r2SCAN meta-GGA run on ordered Cs1.5Rb0.5AuP (#6) finished: mean interatomic distance between cesium and its 15 nearest neighbouring atoms = 3.928 Å
HISS run on Al5AuZr (#123) finished: lowest Γ-point phonon frequency excluding acoustic modes (imaginary reported as negative) = 98.04 cm^-1
HSE06 hybrid DFT run on ZrCu2Na2O4 (#12) finished: calculated band gap = 3.28 eV
PET-MAD-S 1.6 (machine-learned potential) run on Hg4SSeTe2 (I-42m) finished: shear modulus (VRH average) = 12.86 GPa, modulus of elasticity (Hill average) = 35.14 GPa, elastic stiffness constant C11 = 52.97 GPa, elastic stiffness constant C12 = 39.46 GPa, elastic stiffness constant C13 = 39.29 GPa, elastic stiffness constant C33 = 52.36 GPa
DFT (PBEsol) run on Cu3Au-type Pt3Cr, -0.75% biaxial strain in the (001) plane (remark: doubtful) finished: average band velocity magnitude at EF = 3.002 10⁵ m/s
r2SCAN meta-GGA run on MgZn2S3 (P3m1), -0.5% biaxial strain in the (0001) plane finished: calculated Eg^dir = 2.942 eV
r2SCAN meta-GGA run on ordered Cd0.2Zn0.8Se (#160), -2.25% biaxial strain in the (0001) plane (remark: without LO-TO splitting) finished: maximum zone-center phonon frequency (no LO-TO splitting) = 247 cm^-1
HSE06 hybrid DFT run on AgY2In (#123) finished: bulk modulus K = 65 GPa
r2SCAN meta-GGA run on Zn2CdS3 (#119), -1.5% biaxial strain in the (001) plane finished: energy difference ΔE with respect to the unstrained lattice = 2.649 meV per atom, avg. in-plane stress (+ = tension) = -1.182 GPa
PET-MAD-S 1.6 (machine-learned potential) run on Nb5Ta (#12) finished: shear modulus (VRH average) = 15.70 GPa, modulus of elasticity (Hill average) = 44.95 GPa, νH = 0.431, polycrystalline longitudinal elastic wave velocity vl = 3.644 km/s, vt (polycrystal) = 1.266 km/s, θD from the mean sound velocity = 162.8 K
r2SCAN meta-GGA run on Mo5Al (#65) finished: DOS within ~0.2 eV of EF = 0.776 states/eV per atom
PET-OMat-S+D3(BJ) (machine-learned potential) run on ordered Cs1.5K0.5AgSb (#6) finished: cell volume per atom = 39.2 Å³ per atom
rVV10 run on ZrAl2N2 (#166) finished: cell volume per atom = 12.0 Å³ per atom
DFT (PBEsol) run on AgCs3O (#194) finished: cell volume per atom = 38.4 Å³ per atom
MACE-MPA-0 (machine-learned potential) run on PbAlCa6O2 (#225) finished: bulk modulus K = 50 GPa
r2SCAN meta-GGA run on Ag4ScMg (#216) finished: DOS within ~0.4 eV of EF = 0.498 states/eV per atom, maximum zone-centre phonon frequency ω_max of the modelled cell = 258.6 cm^-1